DFT results

Q: What does derived from the RPA on the spins' coupling (on r²SCAN+U's orbitals) give for manganomanganic oxide (Mn3O4) (space group I41/amd)?
A: The absolute difference in energy between parallel spins and the best other order by the RPA is 58 meV per magnetic atom.

Q: What does HSE06+D3 give for As2CuIn3Te2 (space group P-4m2)?
A: The volume is 28 Å³ per atom.

Task: estimate the r²SCAN result for Na2HgGeSe4 (space group I-4).
Answer: bulk modulus 27 GPa

Task: estimate the r²SCAN result for BaBiEuO6Sr (space group P-1).
Answer: bulk modulus 122 GPa

Measurements on CaH2 (Pnma) find a cohesive energy of 2.75 eV per atom.
Q: What does diffusion Monte Carlo on cohesion (with LDA's fixed nodes) give for orthorhombic calcium dihydride?
A: The cohesive energy by diffusion Monte Carlo is 2.86 eV per atom.

Task: estimate the r²SCAN result for dithorium trisulfide (Th2S3) (space group Pnma) (remark: the magnetic order is undecided).
Answer: largest atomic moment 0.06 μB, magnetisation 0.03 T, size of the spin polarisation at Fermi level 22 % and lead of parallel spins over the best other order 2 meV per magnetic atom

Task: estimate the GGA-PBEsol result for NaPt6Ge4 (space group P-6m2).
Answer: calculated band gap 0.0 eV

Task: estimate the derived from diffusion Monte Carlo on cohesion (with LDA's fixed nodes) and from the RPA on formation and cohesion (on r²SCAN's orbitals) result for tetragonal sodium tetrathiophosphate (space group P-421c).
Answer: shortfall of the RPA's cohesive energy 0.08 eV per atom

Task: estimate the r²SCAN result for potassium metastannate (K2SnO3) (space group Pnma).
Answer: bulk modulus 52 GPa

Task: estimate the r²SCAN result for the (111) surface of LaYO3 (space group Ibca).
Answer: surface energy 0.8 J/m²

Q: What does r²SCAN+DMFT at 600 K give for nickel tungsten oxide (NiWO4) (space group P2/c)?
A: The magnetic ions' share of the states at the poorer edge of that gap is 7 %.

Q: What does r²SCAN+rVV10 give for Cd2CuInSe4 (space group I-42m)?
A: The volume is 26 Å³ per atom.

Q: What does r²SCAN give for HgLiRbS2 (space group I-4m2)?
A: The calculated band gap is 1.5 eV.

Q: What does r²SCAN+U give for the (11-26) face of F6FeTl (space group R-3)?
A: The surface energy is 0.6 J/m².

Q: What does r²SCAN+U give for FeMn23O32 (space group P-1)?
A: The formation energy is -2.0 eV per atom.

Task: estimate the r²SCAN result for Li2CaGeSe4 (space group I-42m).
Answer: density 3.98 g/cm³, energy above competing phases 19 meV/atom and cohesive energy 3.64 eV/atom

Q: What does r²SCAN+U give for Cu3MgO14V4 (space group P1)?
A: The bulk modulus is 76 GPa.

Q: What does r²SCAN+rVV10 give for cubic GeTe (space group Fm-3m) (remark: with spin-orbit coupling)?
A: The energy above competing phases is 52 meV/atom.

Task: estimate the r²SCAN result for CaPrNi2O6 (space group Pmn21) (remark: 4f moments left out).
Answer: largest atomic moment 0.60 μB, magnetisation 0.11 T, size of the spin polarisation at Fermi level 100 % and lead of parallel spins over the best other order 28 meV per magnetic atom

Q: What does r²SCAN give for YCrWO6 (space group Pna21)?
A: The largest atomic moment is 2.35 μB, the magnetisation is 0.00 T and the lead of parallel spins over the best other order is -7 meV per magnetic atom.

Experimentally, MnAs (P63/mmc) has a formation enthalpy of -57.3 kJ/mol (kaneite, single crystal, 298.15 K).
Task: estimate the r²SCAN result for α-manganese monoarsenide.
Answer: formation energy -0.4 eV per atom

Task: estimate the r²SCANh result for perovskite caesium calcium hydride (space group Pm-3m).
Answer: calculated band gap 4.3 eV

Task: estimate the G0W0 from r²SCAN result for h-yttrium indate.
Answer: least direct gap by G0W0 from r2SCAN 4.33 eV and excess of the least direct gap over the band gap by G0W0 from r2SCAN 0.34 eV

Task: estimate the r²SCAN result for Al2CePd2 (space group P4/nmm) (remark: the magnetic order is undecided).
Answer: magnetic moment 0.3 μB per atom